{"compound": "CdGa4P4S", "space_group": "R3m", "method": "HSE06", "theoretical band gap [eV]": 2.36}
{"compound": "NdNi2Al3", "space_group": "P6/mmm", "method": "r2SCAN", "volume [Å³ per atom]": 16.3}
{"compound": "(010) Sc3HfTa2N6 surface", "space_group": "Cmcm", "method": "r2SCAN", "surface energy [J/m²]": 2.06}
{"compound": "SmRuGe", "space_group": "P4/nmm", "method": "r2SCAN", "bulk modulus [GPa]": 96}
{"compound": "YZrSb", "space_group": "I4/mmm", "method": "PBEsol", "surface energy of the lowest termination of the easiest face [J/m²]": 0.89, "work function of the lowest termination of the easiest face [eV]": 4.16}
{"compound": "HfZnAl", "space_group": "Imma", "method": "r2SCAN", "density [g/cm³]": 9.07, "energy above competing phases [meV/atom]": -6, "cohesive energy [eV/atom]": 4.24, "states at Fermi level [per eV per atom]": 0.51}
{"compound": "Cu3NiO6", "space_group": "Cmmm", "system": "(221) surface", "method": "r2SCAN", "surface energy [J/m²]": 0.96}
{"compound": "Cu2Zn", "space_group": "P-3m1", "method": "rev-vdW-DF2", "density [g/cm³]": 8.54, "energy above competing phases [meV/atom]": 46, "states at Fermi level [per eV per atom]": 0.27}
{"compound": "Ti3ON", "space_group": "Imm2", "method": "LDA", "net moment [μB per atom]": 0.00}
{"compound": "MgHfO3", "space_group": "R-3", "method": "HSE06", "theoretical band gap [eV]": 6.78}
{"compound": "Zr5GeSb3", "space_group": "P63/mcm", "system": "pair: Ge Sb", "method": "a learned potential, in random cells that it relaxed and DFT didn't", "ordering energy by a learned potential, in cells that it relaxed and DFT didn't [meV per atom]": 89}
{"compound": "(001) CaMn2P2 surface", "space_group": "I4/mmm", "method": "r2SCAN", "surface energy [J/m²]": 0.64}
{"compound": "Ba2VO4", "space_group": "P21/c", "method": "HSE06", "theoretical band gap [eV]": 2.57}
{"compound": "(0001) CaAl2Si2 surface", "space_group": "P-3m1", "method": "r2SCAN", "surface energy [J/m²]": 0.91}
{"compound": "Mg6SiO8", "space_group": "Fm-3m", "method": "r2SCAN", "electronic permittivity by r2SCAN": 2.87}
{"compound": "(111) La4AgTe3 surface", "space_group": "P2/c", "method": "r²SCAN+rVV10", "surface energy [J/m²]": 0.82}